Simulation summary

HSE06-D3(BJ)//r2SCAN+rVV10 with a ωB97M-V cluster correction gives the etch step (*O)3SiF + HF(g) + H2O(g) → (*O)2SiF2 + *OH + H2O(g) (HF breaking the Si-O back bond, with H2O as the proton's relay; once the site has reacted with 1 HF) on dehydroxylated α-quartz SiO₂(0001) with siloxane bridges (simulation cell of 1.44 nm²) (remark: r2SCAN+rVV10 missed its lab check on barriers) an activation energy E_a with respect to the adsorbed reactant state of 0.63 eV, a ΔE_TS vs. isolated reactants of -0.13 eV and an E(TS) − E(adsorbed products) of 0.12 eV.